Simulation summary

Task: estimate the r2SCAN+rVV10 result for a surface Ti atom (bonded to 5 N, and to O of the adsorbate; 0.1 Å below the adsorbate-free surface's top heavy atom) beside intact adsorbed H2O on bare TiN (100) substrate (θ = 0.86 nm⁻²).
Answer: minimum bond distance r_min(Ti–N) 2.05 Å, longest Ti-N bond distance 2.14 Å and Ti(surface)-O(adsorbate) bond distance 2.29 Å

Task: estimate the ωB97M-V/SMD//B3LYP-D4 result for the Ge(OH)₃-SnH₃ cluster model of GeSn at the third transition state of germanium–tin bond scission by OH⁻ in water (3 further explicit waters, etchant at 1 mol/L, associative path; at this point: H transfer).
Answer: intrinsic atomic orbital partial charge on the central germanium atom 1.73 e and IAO charge q(Sn) of the leaving atom 0.23 e

Task: estimate the scalar-relativistic MP2 result for an isolated Se⁰–Pd⁰ atom pair (zero of energy at infinitely separated atoms, lowest electronic state obtained) (remark: not checked against measurements).
Answer: potential energy of interaction with the atoms 1.6 Å apart 6.469 eV, potential energy of interaction with the atoms 1.8 Å apart -0.031 eV and potential energy of interaction with the atoms 2 Å apart -2.240 eV

Q: What does LC-ωPBE-D3(BJ)/SMD//B3LYP-D4 give for the reaction in which HF cleaves the B–O bond of the borosilicate glass model fragment BF₂-OSi(OH)₃ in an aqueous medium (associative attack at 1 molar etchant, with 3 more water molecules included explicitly) (remark: this method missed its lab check; rough, as its top isn't a saddle)?
A: The Gibbs free energy barrier at 25 °C (largest rise from the reactants or any preceding minimum) is 93.1 kJ mol⁻¹ and the log10 of the pseudo-first-order Eyring rate constant per bond in s⁻¹ at 25 °C and 1 mol/L etchant is -3.5.

Task: estimate the ωB97M-V//ωB97X-D3(BJ) result for the gas-phase dissociative ionization e⁻ + Ga(EtCp)Me → Ga(EtCp) + CH3⁺ + 2 e⁻ (remark: not checked against measurements).
Answer: 0 K thermochemical limit for the reaction 10.02 eV

Task: estimate the r2SCAN-D4//ωB97X-D3(BJ) result for MoHF₄⁻ formation by electron attachment to gas-phase MoHF₅ with loss of a neutral fluorine atom (remark: not checked against measurements).
Answer: 0 K thermochemical limit for the reaction 0.93 eV

Q: What does PBE0-D3(BJ)//ωB97X-D3(BJ) give for the gas-phase dissociative electron attachment e⁻ + TiCl2(OMe)2 → TiCl2(OMe) + OCH3⁻ (remark: not checked against measurements)?
A: The 0 K thermochemical limit for the reaction is 2.45 eV.

Task: estimate the r2SCAN-D4//ωB97X-D3(BJ) result for the gas-phase ion-pair formation e⁻ + BH2(SMe) → BH2⁺ + SMe⁻ + e⁻ (remark: not checked against measurements).
Answer: 0 K thermochemical limit for the reaction 11.47 eV